Computed values

Sr-Mg-Ag compound SrMg₂Ag (space group No. 63), (001)-oriented surface, 12.6 Å thick; DFT (PBEsol); calculated band gap: 0.0 eV
Co-Fe-Al compound Co₂FeAl (space group No. 225), Ag_Fe center, 1 of 8 replaced; DFT-LDA (remark: doubtful: it includes the strain energy of another functional's geometry); ΔE_sub: 1.8 eV
BiRhBr₆ (bismuth rhodium bromide), Vac_Rh× center in a sheet, 32-atom simulation cell; r2SCAN+D3(BJ); electron affinity: 6.8 eV
HfSnO₄ (hafnium tin oxide) (space group No. 30); MACE-MPA-0 (machine-learned potential); formation energy per atom: -2.7 eV per atom